Calculations on the reaction Zr-O + HBr → Zr-Br + H-O of one molecule with one Zr-O bond in a-Zr₂Al₂O₇ (one 2.19 Å bond taken as typical, Zr (attacked, 7 O neighbours) and O (leaving, 1 Al and 3 Zr neighbours at 101°, 105° and 114° to the bond), once reacted) with r2SCAN+rVV10 (remark: a learned potential made the glass; other bonds change too; the attacked bond doesn't fully break) yield a Bader charge on the attacked Zr atom of 2.60 e, a Bader effective charge of the departing O atom of -1.46 e, a Bader charge of the molecule-derived Br of -0.71 e and an AIM charge on the hydrogen atom being transferred of 0.62 e.